Computed values

| crystal | space group | system | theory | remark | result |
|---|---|---|---|---|---|
| In5GaAs4Sb2 | #25 | Sn dopant on an In site (Sn(In)) (site 1 of 5), site fraction 1/10 | r2SCAN+rVV10 | doubtful | substitution energy 1.00 eV |
| CaO2 | #15 | (010) face, d_slab = 5.3 Å | HISS | - | ionization energy 4.42 eV |